{"compound": "CH2CCHCH/Ru(10-15) adsorption system", "method": "rev-vdW-DF2", "shortest adsorbate-to-substrate C–Ru bond distance [Å]": 2.08, "largest C-H bond length inside the adsorbate [Å]": 1.12, "maximum C-C bond length within the adsorbate [Å]": 1.46}